Computed values

Crystal, Symmetry, Case, Functional, Calculated VBM–CBM gap [eV], measured
hexagonal Nb₄B₂SnSe, P6̄m2, in the Nb₄B₂SnS lattice, HSE06, 0.0, -
chalcopyrite ZnSnP₂, -, external pressure of 3 GPa, M06-HF, 5.8, ZnSnP2 (I-42d) at ambient pressure: band gap 1.45 eV (298 K)
LaYRu2Co2B4, C222, -, rev-vdW-DF2, 0.0, -
AlB2-type VB2, P6/mmm, -, HSE06, 0.0, "band gap 0 eV (a metal, no gap)"
Ta2Ge, I4/mcm, on the lattice of Hf2Ge, LDA, 0.0, "unstrained Ta2Ge (phase not stated): band gap 0 eV (a metal, no gap)"
orthorhombic Ta-W-Mo compound TaWMo, Amm2, -, HSE06, 0.0, -
orthorhombic Zr-Ti-W compound ZrTiW, Imma, -, r2SCAN, 0.0, -
trigonal strontium lanthanum copper antimonide (SrLaCu₂Sb₂), P3̄m1, -, HSE06, 0.0, -
NiAs-type NbS, P6₃/mmc, -, AM05+SOC, 0.0, -
monoclinic InGa₆P₄Sb₃, Cm, -, r²SCAN+D3(BJ)-ATM, 0.4, -
KSiH3, P21/m, on the lattice of RbSiH3, HSE06, 3.0, -
monoclinic Mg-Rh compound Mg₂Rh, C2/m, -, HSE06, 0.0, -